First-principles data

Formula; Space group; Case; Method; Remark; Result
ordered Cd0.4Zn0.6Se0.4Te0.6 (010); Cm, No. 8; 8.6 Å slab; r2SCAN+D3(BJ); -; calculated Eg^dir 2.003 eV
Fr1 In1 O2; I-42d, No. 122; -; HSE06; -; volume 22.0 Å³ per atom
V1 W2; I4/mmm, No. 139; Mn incorporated on the vanadium sublattice (Mn_V), 1 of 9 replaced; PBEsol; -; density of states within about 0.4 eV of the Fermi energy 0.473 states/eV per atom
Bi3 O2 Sr7; I4/mmm, No. 139; neutral Bi-on-Sr antisite (Bi_Sr) (site 3 of 3), 24-atom cell, μi = μi(pure element); r2SCAN; -; formation energy E_f 1.94 eV
Ca2 Li1 S6 Y3; C2/m, No. 12; -; r2SCAN; -; bulk modulus K 70 GPa
ordered Cu2Zn0.5Cd0.5GeSSe3; Cm, No. 8; -; PBEsol; -; heat of formation -0.35 eV atom⁻¹
Ca1 Cu2 Mg5; Immm, No. 71; -; HSE06; -; heat of formation -0.06 eV atom⁻¹
As1 S2; P2_1, No. 4; Si incorporated on the S sublattice (Si_S) (site 1 of 8), 1 of 16 replaced; rVV10; -; energy of substitution 2.11 eV
UPTe; I4/mmm; neutral Te-on-P antisite, 30-atom cell; HSE06; -; "density of states within about 0.4 eV of the Fermi energy 0.222 states/eV per atom; DOS spin polarization near EF 3.02 %; net μ_spin per cell 20.09 μB; largest local spin magnetic moment μ_spin 1.873 μB"
zirconium ditelluride; P6_3mc, No. 186; 2D slab, 1L; SOGGA; -; density of states within about 0.2 eV of the Fermi energy 0.320 states/eV per atom
K2 Se4 Sn1 Zr1; P2/m, No. 10; neutral Se vacancy (V_Se) (next to 3 K, 1 Sn and 2 Zr), 32-atom host supercell; HSE06; doubtful: a hybrid seldom loses a moment, so this one has probably kept a false state from its start; "calculated largest gap near EF 0.661 eV; calculated occupied-unoccupied gap 0.661 eV; net μ_spin per cell 0.000 μB; largest local spin magnetic moment μ_spin 0.238 μB"
Fe2 La1 Si1 (11-20); R3m, No. 160; 5.9 Å slab; PET-OMat-S (machine-learned potential); -; surface energy per unit area 1.53 J/m²
Cu2 Mg1 Mn1 S4 (100); I-42m, No. 121; 8.0 Å slab; PBEsol; -; net magnetic moment μ 0.38 μB/atom
MnSn2; I4/mcm; Lu substituting for Sn, 1 in 16; PBEsol+DMFT; -; "largest long-lived d-shell local moment in the paramagnetic state 3.223 μB; max. instantaneous d moment 3.441 μB"
Fe1 Pt5 Zn4 (110); P4/mmm, No. 123; 6.0 Å slab; r2SCAN; -; "nearest-neighbor distance averaged over all atoms 2.617 Å; vertical distance between the film's topmost and bottommost nuclei 4.316 Å; shortest interatomic distance 2.586 Å"
WRu3Si2; P4/mmm; (110) surface, 8.1 Å film; r2SCAN; doubtful; density of states within about 0.2 eV of the Fermi energy 0.456 states/eV per atom